* hydroxylated (101) surface of α-cristobalite SiO2, 4.9 OH nm⁻², all single silanols, reaction O-H* + SiMe2(NMe2)2 → O-SiMe2(NMe2)* + HNMe2 (first ligand exchange), surface cell area 1.63 nm²: r2SCAN+rVV10 zero-point correction to the activation barrier (from the adsorbed state) 0.04 eV, zero-point correction to the transition-state energy (relative to the separated reactants) 0.04 eV, zero-point correction to the adsorption energy before reaction 0.00 eV, zero-point correction to the reaction energy (from the separated reactants to the separated products) 0.05 eV
* otherwise clean (10-10)-oriented In0.25Ga0.75N surface, reaction CH3* + H* → CH4(g) (recombinative desorption) at two bonded surface atoms (Ga-CH3 and N-H), surface cell area 1.39 nm²: r2SCAN+rVV10 (remark: one random arrangement of the alloy) zero-point correction to the activation barrier -0.14 eV, zero-point correction to the reaction energy (to the separated products) -0.07 eV
* Si(100)(2×1) with two H atoms per dimer (one on each Si), etch step (*Si)2(*SiH)SiF + HF(g) + H2O(g) → (*Si)(*SiH)SiF2 + *SiH + H2O(g) (HF breaking the Si-Si back bond, with H2O as the proton's relay; biaxially strained by -2%), 1.14 nm² supercell: r2SCAN+rVV10 (remark: the saddle covers only a later part of the step) zero-point correction to the activation barrier (from the adsorbed state) -0.09 eV, zero-point correction to the transition-state energy (relative to the separated reactants) 0.07 eV
* clean Si(001)-(2×1) with one subsurface Ga atom just below the reaction site, reaction BH3(g) → BH2* + H* (dissociative adsorption) at the two atoms of one dimer (bare Si and bare Si), surface cell area 2.36 nm²: r2SCAN+rVV10 zero-point correction to the activation barrier (from the adsorbed state) -0.05 eV, zero-point correction to the transition-state energy (relative to the separated reactants) 0.06 eV, zero-point correction to the adsorption energy before reaction 0.11 eV, zero-point correction to the reaction energy (from the separated reactants to the product) 0.07 eV
* H-covered GaN(0001), with one Si atom in the nearest like top site that isn't bonded to the site, reaction H* + H* → H2(g) (recombinative desorption) at two neighbouring top atoms (Ga-H and Ga-H), 0.75 ML H coverage, 1.05 nm² surface cell: r2SCAN+rVV10 zero-point correction to the activation barrier -0.04 eV
* otherwise H-covered Si(110), reaction SiH4(g) → SiH3* + H* (dissociative adsorption; SiH3 goes to the Ge atom and H to the Si atom) at two bonded surface atoms (bare Si and bare Ge), 1.25 nm² cell: r2SCAN+rVV10 zero-point correction to the activation barrier (from the adsorbed state) -0.01 eV, zero-point correction to the transition-state energy (relative to the separated reactants) 0.04 eV, zero-point correction to the adsorption energy before reaction 0.04 eV, zero-point correction to the reaction energy (from the separated reactants to the product) 0.07 eV
* NH2/NH-terminated β-Si3N4(0001) (6.0 NH2/nm², 6.0 NH/nm²), etch step (*N)2(*NH)SiH + HF(g) → (*N)2SiHF···*NH2 (HF adding across the Si-N back bond (to *NH)), 1.50 nm² supercell: r2SCAN+rVV10 zero-point correction to the activation barrier (from the adsorbed state) 0.06 eV, zero-point correction to the transition-state energy (relative to the separated reactants) 0.11 eV, zero-point correction to the adsorption energy before reaction 0.05 eV, zero-point correction to the reaction energy (from the separated reactants to the product) 0.16 eV
* hydroxylated β-Ga2O3(010), with 5.8 terminal OH and 5.8 bridging OH per nm², reaction O-H* + ZrCl4 → O-ZrCl3* + HCl (first ligand exchange), 1.37 nm² cell: r2SCAN+rVV10 (remark: other bonds change too) zero-point correction to the activation barrier (from the adsorbed state) -0.10 eV, zero-point correction to the transition-state energy (relative to the separated reactants) -0.07 eV, zero-point correction to the reaction energy (from the separated reactants to the separated products) -0.10 eV
* H-covered InN(0001), reaction GaCH3(g) + H* → GaH(CH3)* (insertion in a surface bond) at a surface In atom, H on three top atoms in four, 1.30 nm² cell: r2SCAN+rVV10 zero-point correction to the activation barrier (from the adsorbed state) -0.02 eV, zero-point correction to the transition-state energy (relative to the separated reactants) 0.10 eV, zero-point correction to the adsorption energy before reaction 0.12 eV, zero-point correction to the reaction energy (from the separated reactants to the product) 0.10 eV
* clean AlN (11-20), reaction Ga (adatom) + Al (top layer) → Ga (top layer) + Al (adatom) (an adatom's exchange into the top layer), surface cell area 1.07 nm²: r2SCAN+rVV10 zero-point correction to the activation barrier -0.03 eV, zero-point correction to the reaction energy -0.01 eV
* W(110) with 0.9 Br/nm² on the terrace, etch step *WBr2 + *Br → WBr3(g) (the W is an adatom, and takes Br from the terrace), surface unit cell of 1.13 nm²: r2SCAN+rVV10 zero-point correction to the activation barrier -0.01 eV
* otherwise H-covered 4H-SiC(000-1), reaction C2H2(g) → C2H2* (addition to dangling bonds; one C atom bonds to each site) at two neighbouring top atoms (bare C and bare C), 0.98 nm² cell: r2SCAN+rVV10 (remark: its electronic state is in doubt) zero-point correction to the activation barrier (from the adsorbed state) -0.01 eV, zero-point correction to the transition-state energy (relative to the separated reactants) 0.01 eV
* chlorinated (0001) face of α-phase Al2O3 with surface densities of 5.1 nm⁻² for terminal Cl and 5.1 nm⁻² for μ-OH, etch step *AlCl + *OH + HF(g) + HF(g) → *AlCl-F + HF(g) + H2O(g) (HF turning OH into H2O, with a second HF as the proton's relay), 1.37 nm² supercell: r2SCAN+rVV10 zero-point correction to the activation barrier (from the adsorbed state) -0.06 eV, zero-point correction to the transition-state energy (relative to the separated reactants) 0.06 eV, zero-point correction to the co-adsorption energy of both molecules before reaction 0.12 eV, zero-point correction to the reaction energy (from the separated reactants to the separated products) -0.02 eV
* Ge(110)-H surface, reaction SiCl2(g) + H* → SiHCl2* (insertion in a surface bond) at a surface Ge atom, surface cell area 1.36 nm²: r2SCAN+rVV10 zero-point correction to the activation barrier (from the adsorbed state) -0.01 eV, zero-point correction to the transition-state energy (relative to the separated reactants) 0.00 eV, zero-point correction to the adsorption energy before reaction 0.01 eV, zero-point correction to the reaction energy (from the separated reactants to the product) 0.08 eV
* adsorbate-free Mo(110), reaction CoCp(CO)2 → Co(C5H5)(CO)* + CO* (dissociative adsorption), surface cell area 1.12 nm²: r2SCAN+rVV10 zero-point correction to the activation barrier (from the adsorbed state) -0.03 eV, zero-point correction to the transition-state energy (relative to the separated reactants) -0.10 eV, zero-point correction to the adsorption energy before reaction -0.06 eV, zero-point correction to the reaction energy (from the separated reactants to the product) -0.08 eV
* Al(111) with 8.2 F/nm² on the terrace, etch step *AlF + *F → AlF2(g) (the Al is an adatom, and takes F from the terrace), surface unit cell of 1.10 nm²: r2SCAN+rVV10 (remark: other bonds change too) zero-point correction to the activation barrier (from the start of the path) -0.02 eV
* Rh(111) with 1.0 Br/nm² on the terrace, etch step *Rh + *Br → RhBr(g) (the Rh is an adatom, and takes Br from the terrace), surface unit cell of 0.99 nm²: r2SCAN+rVV10 (remark: r2SCAN+rVV10's magnetism here may be an artefact) zero-point correction to the activation barrier (from the start of the path) -0.01 eV
* SnF4(001), ligand transfer F* + BCl3 → Cl* + BFCl2, which hands Cl to a top Sn atom (originally bonded to 6 F), surface unit cell of 1.65 nm²: r2SCAN+rVV10 zero-point correction to the activation barrier (from the adsorbed state) 0.00 eV, zero-point correction to the transition-state energy (relative to the separated reactants) 0.02 eV, zero-point correction to the adsorption energy before reaction 0.02 eV, zero-point correction to the reaction energy (from the separated reactants to the separated products) 0.02 eV
* Re(0001) with 3.8 Cl/nm² on the terrace, etch step *ReCl4 + *Cl → ReCl5(g) (the Re is an adatom, and takes Cl from the terrace), surface unit cell of 1.05 nm²: r2SCAN+rVV10 zero-point correction to the activation barrier 0.00 eV
* pristine rutile SnO2(110), etch step Cl2(g) → Cl (on 1 O) + Cl (on 1 Sn) (Cl2 breaking its Cl-Cl bond), 1.29 nm² supercell: r2SCAN+rVV10 (remark: sensitive to the slab's thickness) zero-point correction to the activation barrier (from the adsorbed state) -0.01 eV, zero-point correction to the transition-state energy (relative to the separated reactants) 0.02 eV, zero-point correction to the adsorption energy before reaction 0.03 eV, zero-point correction to the reaction energy (from the separated reactants to the product) 0.03 eV
* clean GaN(10-10), reaction C3H8(g) → CH(CH3)2* + H* (dissociative adsorption; CH(CH3)2 goes to the Ga atom and H to the N atom) at two bonded surface atoms (bare Ga and bare N), 1.32 nm² cell: r2SCAN+rVV10 zero-point correction to the activation barrier (from the adsorbed state) -0.13 eV, zero-point correction to the transition-state energy (relative to the separated reactants) -0.10 eV, zero-point correction to the adsorption energy before reaction 0.02 eV, zero-point correction to the reaction energy (from the separated reactants to the product) 0.04 eV
* otherwise H-covered diamond(001)-2×1, reaction C2H4(g) → C2H4* (addition to dangling bonds; one C atom bonds to the bare site) at a bare C atom, with an H-terminated C neighbour, 1.01 nm² supercell: r2SCAN+rVV10 zero-point correction to the activation barrier (from the adsorbed state) 0.00 eV, zero-point correction to the transition-state energy (relative to the separated reactants) 0.03 eV, zero-point correction to the adsorption energy before reaction 0.03 eV, zero-point correction to the reaction energy (from the separated reactants to the product) 0.08 eV
* clean InN (10-10), reaction Zn (adatom) + In (top layer) → Zn (top layer) + In (adatom) (an adatom's exchange into the top layer), surface cell area 1.61 nm²: r2SCAN+rVV10 zero-point correction to the activation barrier -0.03 eV, zero-point correction to the reaction energy 0.00 eV
* Ir(111) with 1.0 F/nm² on the terrace, etch step *IrF + *F → IrF2(g) (the Ir is an adatom, and takes F from the terrace), surface unit cell of 1.02 nm²: r2SCAN+rVV10 (remark: a structure isn't fully relaxed) zero-point correction to the activation barrier -0.01 eV